Computed values

Compound  Case  Theory  Remark  Segregation energy at the preferred site with respect to the substitutional position in bulk Mo (negative = exothermic) [eV]
Ni at the [1-10] Σ11 (113) symmetric tilt grain boundary in bcc Mo  one solute per 0.99 nm² of boundary area  r²SCAN  this method missed its lab check  -1.53